rSCAN gives fluorite-type SiO2 (Fm-3m) a calculated energy gap of 2.65 eV. When SiO2 (hexagonal, P3121) is measured, the band gap is 8.9 eV (direct).

HSE12s gives Cr1 Se4 Zn3 (P-43m) (NSP calculation) (remark: doubtful) a calculated energy gap of 1.78 eV.